Calculated properties

Q: What does r2SCAN+rVV10 give for a surface Ta atom (bonded to 6 O; 3.8 Å below the adsorbate-free surface's top heavy atom) beside intact adsorbed MoO2Cl2 on non-crystalline Ta<sub>2</sub>O<sub>5</sub> carrying 4.7 OH per nm² of surface (coverage 0.79 per nm²) (remark: one small patch, and a learned potential made the glass; the surface is metastable, as it has a lower form)?
A: The shortest Ta-O bond distance is 1.86 Å and the distance from Ta to its farthest bonded O neighbor is 2.42 Å.